crystal & space group & system & theory & remark & ionization energy [eV] \\
\hline
Li6S2Se & I4/mmm & (101) surface, 15.8 Å film & r2SCAN meta-GGA & - & 5.31 \\
MoFeO4Cl & P4/nmm, No. 129 & sheet, 2-layer & HSE03 & not the ground state & 9.00 \\
LaNbO4 (lanthanum niobate) & I41/a, No. 88 & (101)-oriented surface, 9.7 Å thick & GGA-PBEsol & - & 5.35 \\
CdAt2 & - & neutral antisite At on the Cd sublattice (At(Cd)) in a sheet, periodic cell with 36 atoms & r2SCAN meta-GGA & - & 5.54 \\